Calculated properties

Mg₃AlSi₈ (R-3m) | GGA-PBEsol (remark: doubtful: the cell and its end members may not have kept one structure) | energy of mixing from MgSi2 and AlSi2 in the R-3m structure 6.525 meV/atom